DFT results

Calculations on a (110)-oriented La3PbB surface (Pm-3m) with r2SCAN (remark: perhaps lowered by a distortion) yield a specific surface energy of 0.78 J m-2.
Calculations on a (10-17)-oriented AcThN2 surface (R-3m) with r2SCAN yield a specific surface energy of 1.00 J m-2.
Calculations on a (100)-oriented Co4P6N12S surface (I-43m) with r2SCAN yield a specific surface energy of 2.14 J m-2.
With r2SCAN, we obtain for a (0001)-oriented CaAcNi4 surface (P6/mmm) a specific surface energy of 1.25 J m-2.
With r2SCAN, we obtain for the (110) surface of SrRh2B2 (Fddd) a specific surface energy of 1.39 J m-2.
Calculations on a (0001)-oriented Cs2Pt3Pb5 surface (R-3m) with PBE yield a specific surface energy of 0.03 J m-2.
Calculations on a (11-20)-oriented NaPd3H2 surface (P-3m1) with r2SCAN+rVV10 yield a specific surface energy of 0.64 J m-2.
Calculations on a (01-12)-oriented ThSi2N2 surface (P-3m1) with r2SCAN yield a specific surface energy of 1.36 J m-2.
Calculations on a (10-11)-oriented LiBaAs surface (P-6m2) with r2SCAN+rVV10 (remark: may be polar) yield a specific surface energy of 0.70 J m-2.
With PBE, we obtain for a (100)-oriented rock-salt ZrN surface (Fm-3m) a specific surface energy of 1.40 J m-2.
With r2SCAN+rVV10, we obtain for a (110)-oriented ScPd2Pb surface (Fm-3m) a specific surface energy of 1.28 J m-2.
Calculations on a (001)-oriented ThZr3Sb surface (I4/mmm) with r2SCAN+rVV10 yield a specific surface energy of 1.34 J m-2.